r2SCAN+rVV10 run on MFM capacitor at 0 V (ferroelectric: tetragonal P4mm BaTiO₃ (001), both electrodes: Pt (001)), 17 cation planes thick, ending in TiO2, fcc Pt strained to fit the film, abrupt single-domain model, with Hf in place of all the outermost cations at its top interface, polarized toward the top interface, reached by spontaneous reversal from the opposite polarity, planes counted from the interface that the polarization points away from (remark: not checked against measurements) finished: density of states at the Fermi level in cation plane 7 = 1.9e-05 per eV per cation, density of states at the Fermi level in cation plane 8 = 2.1e-07 per eV per cation, density of states at the Fermi level in cation plane 9 = 3.1e-06 per eV per cation, density of states at the Fermi level in cation plane 10 = 6.9e-08 per eV per cation, density of states at the Fermi level in cation plane 11 = 2.8e-05 per eV per cation, density of states at the Fermi level in cation plane 12 = 2.4e-06 per eV per cation
DFT (PBEsol) run on a single Pd adatom on Ru(10-10) finished: distance to the nearest Ru atom (at its lowest site) = 2.62 Å, height above the clean surface's outermost atom (at its lowest site) = 1.57 Å, Bader charge (at its lowest site) = -0.17 e, magnitude of its Hirshfeld spin moment (at its lowest site) = 0.00 μB